Simulation summary

crystal & functional & height of S above the clean surface's top atoms [Å] & displacement of S from the lattice site [Å] & distance from S to the nearest Ru [Å] & Bader charge of S [e] & largest displacement of a host atom [Å] \\
\hline
S_Al in RuAl(100) (Al termination, depth 2.8 Å) & rev-vdW-DF2 & -2.92 & 0.10 & 2.36 & -0.49 & 0.23 \\